Simulation summary

Crystal  Space group  System  Method  Result
Ca12Be17O29  F-43m  (111) surface  r²SCAN  γ_surf 0.9 J/m²
monoclinic MnCoSi₂  P2₁, monoclinic  -  GGA-PBEsol  magnetic moment per atom 0.0 μB per atom
rhombohedral Ti₂Nb₂C₃  R3̄m, rhombohedral  -  r²SCAN  volume 12 Å^3/atom
rhombohedral Zr₂FeCo₃  R3̄m, rhombohedral  -  r²SCAN  ΔHf -0.2 eV atom⁻¹
HgCd2Te2Se  Cmc21  -  r2SCAN+rVV10  calculated min. direct gap 0.57 eV
lizardite (Mg₃Si₂O₅(OH)₄)  P31m, trigonal  -  r2SCAN+rVV10  incompressibility 79 GPa
Th3B2C3  Cmmm  -  r2SCAN+rVV10  volume 16 Å^3/atom
tetragonal In₂SbAs  P4̄m2, tetragonal  -  r2SCAN+rVV10  incompressibility 52 GPa